{"formula": "added Ir atom in a-SiCN:H (H content 21 at.%)", "case": "charge state +2, EF at midgap, averaged over the lowest-energy site of each cell", "xc": "PBEsol on r²SCAN geometries", "remark": "not checked against measurements; the glass is a bond-switching model; the guest binds to a flaw of the glass in some cells; the glass settled further in some cells; an electronic state is unsure", "solution energy referenced to bulk Ir [eV]": 1.63, "incorporation energy relative to an isolated Ir atom [eV]": -6.75}
{"formula": "Ni2Si", "sg": "Pnma", "case": "Mn on Si's site", "xc": "optB86b-vdW on r²SCAN geometries", "remark": "not checked against measurements", "Mn impurity formation energy, referenced to bulk Mn and bulk Si [eV]": 1.46}
{"formula": "tantalum hemicarbide (Ta2C)", "sg": "P-3m1", "case": "calcium replacing tantalum", "xc": "RPBE on r²SCAN geometries", "remark": "not checked against measurements", "Ca impurity formation energy, referenced to bulk Ca and bulk Ta [eV]": 3.56}
{"formula": "Rh atom inserted into amorphous Si4O5N2", "case": "charge state -1, EF at midgap, averaged over the lowest-energy site of each cell", "xc": "PBEsol on r²SCAN geometries", "remark": "not checked against measurements; a learned potential made the glass", "solution energy referenced to bulk Rh [eV]": 2.39, "incorporation energy relative to an isolated Rh atom [eV]": -4.29}
{"formula": "titanium nitride (TiN)", "sg": "Fm-3m", "case": "lanthanum replacing titanium, rich limits from the elemental reference phases or the onset of spontaneous vacancy formation, neglecting secondary compound phases", "xc": "r²SCAN", "remark": "not checked against measurements", "defect formation energy of dissolved La, Ti-rich chemical potentials, bulk La reference [eV]": 4.11, "defect formation energy of dissolved La, N-rich chemical potentials, bulk La reference [eV]": 1.90}
{"formula": "rhenium (Re)", "sg": "P6_3/mmc", "case": "carbon interstitial, minimum-energy position, 6 Re around C, diamond as the C source", "xc": "r²SCAN+rVV10 on rescaled r²SCAN geometries", "remark": "the same calculation in r2SCAN missed its lab check on heats of solution", "heat of solution without zero-point correction [eV]": 0.15}
{"formula": "ruthenium aluminide (RuAl)", "sg": "Pm-3m", "case": "potassium replacing aluminum", "xc": "RPBE on r²SCAN geometries", "remark": "not checked against measurements", "K impurity formation energy, referenced to bulk K and bulk Al [eV]": 8.02}
{"formula": "TiTaN2", "sg": "I4_1/amd", "case": "silver replacing tantalum, alloy with ordered site occupancies", "xc": "r²SCAN", "remark": "not checked against measurements", "Ag impurity formation energy, referenced to bulk Ag and bulk Ta [eV]": 3.93}
{"formula": "Rh atom inserted into amorphous In2O3", "case": "charge state +3, EF at midgap, averaged over the lowest-energy site of each cell", "xc": "HSE06 on r²SCAN geometries", "remark": "not checked against measurements; a learned potential made the glass; charge or spin leaves the guest in some cells; an electronic state is unsure", "incorporation energy relative to an isolated Rh atom [eV]": -6.99}
{"formula": "tantalum nitride (TaN)", "sg": "P-6m2", "case": "osmium replacing tantalum, rich limits from the elemental reference phases or the onset of spontaneous vacancy formation, neglecting secondary compound phases", "xc": "RPBE on r²SCAN geometries", "remark": "not checked against measurements", "defect formation energy of dissolved Os, Ta-rich chemical potentials, bulk Os reference [eV]": 4.55, "defect formation energy of dissolved Os, N-rich chemical potentials, bulk Os reference [eV]": 2.66}
{"formula": "Ti2CN", "sg": "I41/amd", "case": "interstitial Mg, an ordered alloy", "xc": "r²SCAN", "remark": "not checked against measurements", "solution energy of Mg relative to bulk Mg [eV]": 8.82}
{"formula": "titanium silicon carbide (Ti3SiC2)", "sg": "P6_3/mmc", "case": "V_Si–O complex, O neighboring 3 Ti, incl. Si vacancy formation, μ_O from H2O with H2 as product, μ_Si from pure Si", "xc": "PBEsol on rescaled r²SCAN geometries", "remark": "not checked against measurements", "heat of solution without zero-point correction [eV]": 1.21, "solution energy with zero-point vibrational energy (ZPVE) evaluated at the r2SCAN level [eV]": 1.00}
{"formula": "rhodium aluminide (RhAl)", "sg": "Pm-3m", "case": "niobium replacing aluminum, rich limits from the elemental reference phases or the onset of spontaneous vacancy formation, neglecting secondary compound phases", "xc": "optB86b-vdW on r²SCAN geometries", "remark": "not checked against measurements", "defect formation energy of dissolved Nb, Rh-rich chemical potentials, bulk Nb reference [eV]": 0.08, "defect formation energy of dissolved Nb, Al-rich chemical potentials, bulk Nb reference [eV]": 1.81}
{"formula": "titanium disilicide (TiSi2)", "sg": "Cmcm", "case": "nickel replacing silicon, most favorable crystallographically distinct site, rich conditions limited only by the pure elements or spontaneous vacancies, no other intermetallics or compounds included", "xc": "PBEsol on r²SCAN geometries", "remark": "not checked against measurements", "defect formation energy of dissolved Ni, Ti-rich chemical potentials, bulk Ni reference [eV]": -1.48, "defect formation energy of dissolved Ni, Si-rich chemical potentials, bulk Ni reference [eV]": -0.48}
{"formula": "iridium monosilicide (IrSi)", "sg": "Pnma", "case": "aluminum interstitial", "xc": "r²SCAN", "remark": "not checked against measurements", "solution energy of Al relative to bulk Al [eV]": 1.18}